First-principles data

* a-SiO2 with free OH at 1.4 per nm², ligand transfer O* + TaF5 → O-TaF4* + F*, which hands F to a top Si atom (originally bonded to 4 O), 1.45 nm² cell: ωB97M-V//r²SCAN+rVV10 (remark: not checked against measurements; a higher saddle may lie on the way; a lower path may exist; one patch of a glass that a learned potential made; other bonds change too; the barrier may be largely the molecule's release from another site; the site is in a strained three-membered ring; the surface is metastable, as it has a lower form) reverse barrier 2.00 eV
* pristine bixbyite Y2O3(111) surface, ligand transfer O* + COF2 → O-COF* + F*, which hands F to a top Y atom (originally bonded to 5 O), 1.94 nm² cell: r²SCAN+rVV10 (remark: not checked against measurements; a higher saddle may lie on the way; the saddle covers only a later part of the step; the saddle covers only part of the step) reverse barrier 1.45 eV
* diamond(100)-(2×1), with one H on each dimer atom, etch step (*C)2(*CH)CH + NF2(g) → (*C)2(*CH)C• + NHF2(g) (NF2• taking H), 1.01 nm² cell: HSE06-D3(BJ)//r²SCAN+rVV10 with a ωB97M-V cluster correction (remark: r2SCAN+rVV10 missed its lab check on barriers; semilocal DFT tends to lower or remove radicals' barriers; the product is barely a minimum) reverse barrier (from the adsorbed products) 0.06 eV
* V_O near the SiO2/GaN interface on the polar faces of GaN, 6.1 Å into the amorphous SiO2 from interface 1, the Ga face, (0001), of GaN against SiO2, total charge 0, reaction: Si-Si + a free H atom → Si• + H-Si, or a bridge of H: HISS (remark: one path at one site in one model; not checked against measurements) reverse barrier 2.25 eV